Simulation summary

LaYScBiO₆ (Pm); optB86b-vdW; CBM effective mass: 1.02 m_e
ScPb₂NbO₆ (Pmm2); DFT (PBE) (remark: doubtful); CBM effective mass: 0.97 m_e